At the MACE-MPA-0 (machine-learned potential) level, Bi6O8Te in R-3 shows a stiffness matrix element C44 of 13.41 GPa, a Poisson's ratio (Hill) of 0.253, a polycrystalline longitudinal sound velocity of 2.617 km/s, a transverse acoustic velocity vT in polycrystalline form of 1.504 km/s and a Debye characteristic temperature from elastic data of 179.3 K.
According to MACE-MPA-0 (machine-learned potential), USb2 in P4/nmm (remark: not the ground state) has a stiffness matrix element C44 of 18.95 GPa, a Poisson's ratio (Hill) of 0.321, a polycrystalline longitudinal sound velocity of 3.444 km/s, a transverse acoustic velocity vT in polycrystalline form of 1.768 km/s and a Debye characteristic temperature from elastic data of 196.9 K.
According to EAM (force field), rhombohedral Al2Pt3Cu2 in R3m, #160 (remark: doubtful: it relaxed to a cell whose proportions differ from the given one's by over 8%) has a stiffness matrix element C44 of 39.13 GPa, a Poisson's ratio (Hill) of 0.367, a polycrystalline longitudinal sound velocity of 4.113 km/s, a transverse acoustic velocity vT in polycrystalline form of 1.884 km/s and a Debye characteristic temperature from elastic data of 260.1 K.
According to MACE-MPA-0 (machine-learned potential), tetragonal bismuth(III) arsenate (BiAsO4) in I41/amd, #141 has a stiffness matrix element C44 of 34.77 GPa, a Poisson's ratio (Hill) of 0.342, a polycrystalline longitudinal sound velocity of 4.872 km/s, a transverse acoustic velocity vT in polycrystalline form of 2.390 km/s and a Debye characteristic temperature from elastic data of 325.8 K.
According to PET-OMAD-S+D3(BJ) (machine-learned potential), rhombohedral Cd3Hg2Se4Te in R3m, #160 has a stiffness matrix element C44 of 10.69 GPa, a Poisson's ratio (Hill) of 0.391, a polycrystalline longitudinal sound velocity of 3.179 km/s, a transverse acoustic velocity vT in polycrystalline form of 1.343 km/s and a Debye characteristic temperature from elastic data of 147.9 K.
According to SevenNet-l3i5 (machine-learned potential), trigonal Eu2H3F in P-3m1, #164 has a stiffness matrix element C44 of 19.93 GPa, a Poisson's ratio (Hill) of 0.361, a polycrystalline longitudinal sound velocity of 3.429 km/s, a transverse acoustic velocity vT in polycrystalline form of 1.599 km/s and a Debye characteristic temperature from elastic data of 226.2 K.
According to SOGGA, SrGeBr6 in R-3m has a stiffness matrix element C44 of 5.56 GPa.
According to SevenNet-0 (machine-learned potential), MnFe6Ge in P-6m2 has a stiffness matrix element C44 of 44.31 GPa, a Poisson's ratio (Hill) of 0.338, a polycrystalline longitudinal sound velocity of 4.358 km/s, a transverse acoustic velocity vT in polycrystalline form of 2.155 km/s and a Debye characteristic temperature from elastic data of 319.9 K.
According to PET-OMat-S (machine-learned potential), tetragonal Cr8Ir in I4/mmm, #139 has a stiffness matrix element C44 of 90.03 GPa, a Poisson's ratio (Hill) of 0.303, a polycrystalline longitudinal sound velocity of 6.139 km/s, a transverse acoustic velocity vT in polycrystalline form of 3.265 km/s and a Debye characteristic temperature from elastic data of 474.7 K.
At the PET-MAD-S 1.6 (machine-learned potential) level, Au5Li4 in I4/mmm shows a stiffness matrix element C44 of 23.09 GPa, a Poisson's ratio (Hill) of 0.384, a polycrystalline longitudinal sound velocity of 2.779 km/s, a transverse acoustic velocity vT in polycrystalline form of 1.208 km/s and a Debye characteristic temperature from elastic data of 159.6 K.
At the SevenNet-l3i5 (machine-learned potential) level, tetragonal Li4RhO4 in I4/m, #87 shows a stiffness matrix element C44 of 24.32 GPa, a Poisson's ratio (Hill) of 0.320, a polycrystalline longitudinal sound velocity of 5.073 km/s, a transverse acoustic velocity vT in polycrystalline form of 2.609 km/s and a Debye characteristic temperature from elastic data of 393.7 K.
At the PET-OMat-S (machine-learned potential) level, tetragonal La2ScInN in P4/mmm, #123 shows a stiffness matrix element C44 of 53.29 GPa, a Poisson's ratio (Hill) of 0.266, a polycrystalline longitudinal sound velocity of 4.530 km/s, a transverse acoustic velocity vT in polycrystalline form of 2.559 km/s and a Debye characteristic temperature from elastic data of 292.7 K.